Compound & Case & Theory & Mean length of the stretching bonds [Å] \\
\hline
hydroxylated (101) face of α-cristobalite SiO2 with 4.9 OH nm⁻² present as single silanols & band of the O-H stretch of OH bonded to Hf and Si (one mode per cell) at the reacting site before the step Hf-O-H* + ZrCl4 → Hf-O-ZrCl3* + HCl (earlier: HfCl4 binds at O-H and loses Cl as HCl, then H2O replaces the grafted group's Cl with OH, releasing HCl (three times)), lateral cell size 1.6 nm² & DFT (PBEsol) & 0.982 \\
otherwise clean Si(001)-2×1 & band of the Ge-H stretch of GeH bonded to three Si (one mode per cell) at the reacting site before the step H* + H* → H2(g) (at the two atoms of one dimer (Si-H and Ge-H)), 2.4 nm² cell & rev-vdW-DF2 & 1.554 \\